DFT results

- BaSi7P10 (P1), interstitial Ba: r²SCAN with HSE06 band edges (remark: further charges may be stable) charge-state transition level (+2/+1) referenced to the VBM 1.27 eV, charge-state transition level (+2/+1) under the CBM 0.11 eV, charge-state transition level (+1/0) referenced to the VBM 1.35 eV, charge-state transition level (+1/0) under the CBM 0.03 eV